Computed values

## Ag₂ZnSnTe₄ in I4̄2m
MACE-MPA-0 (machine-learned potential) results
formation energy: -0.25 eV per atom

## α-zinc phosphide in P4₂/nmc
SevenNet-0 (machine-learned potential) results
formation energy: -0.21 eV per atom
experiment: formation enthalpy -39.5 kcal/mol (tetragonal, 298 K, from red phosphorus)